[r²SCAN+rVV10] trigonal FeNaO6I [P312, no. 149]: formation energy = -1.1 eV atom⁻¹
[MACE-MPA-0 (machine-learned potential)] monoclinic ordered Hf0.6Zr0.2Ti0.2Se2 [Cm, no. 8], 2D form, 1 layer (remark: doubtful: it includes the strain energy of another functional's geometry): formation energy = -1.3 eV atom⁻¹